DFT results

Q: What does PET-OMat-S (machine-learned potential) give for tetragonal MnAl3 in P4_2/mnm (+0.8% biaxial strain in the (001) plane)?
A: The E_strain is 0.824 meV/atom and the mean biaxial stress (tension positive) is 1.010 GPa.

Task: estimate the PET-OMAD-S (machine-learned potential) result for wurtzite-stannite Cu2CdGeS4 in Pmn21 (-0.8% uniaxial strain along [001]).
Answer: E_strain 0.451 meV/atom and uniaxial stress σ (positive in tension) -0.921 GPa

Task: estimate the GGA-PBEsol result for orthorhombic Ag2GeTe3 in Cmc2_1 (-3% biaxial strain in the (100) plane).
Answer: E_strain 11.91 meV/atom and mean biaxial stress (tension positive) -1.964 GPa

Task: estimate the rVV10 result for cubic Ne in Im-3m (+3% biaxial strain in the (001) plane).
Answer: E_strain -0.185 meV/atom and mean biaxial stress (tension positive) 0.024 GPa

Task: estimate the r²SCAN result for cubic AuCu in Pm-3m (+1.2% biaxial strain in the (001) plane) (remark: doubtful: the k-mesh, or the interpolation on it, may be too coarse).
Answer: E_strain -1.296 meV/atom

Task: estimate the GGA-PBEsol result for B20 RuSi (+2.4% uniaxial strain along [110], other dimensions held).
Answer: E_strain 8.741 meV/atom and uniaxial stress σ (positive in tension) 8.805 GPa

Q: What does r2SCAN+D3(BJ) give for trigonal Hf4SnS3Se7 in P3m1 (+1.6% uniaxial strain along [1-100], other dimensions held)?
A: The E_strain is 2.392 meV/atom and the uniaxial stress σ (positive in tension) is 2.045 GPa.

Task: estimate the GGA-PBEsol result for stannite-type Cu2CdSiTe4 (+1.2% biaxial strain in the (110) plane).
Answer: E_strain 2.330 meV/atom and mean biaxial stress (tension positive) 1.166 GPa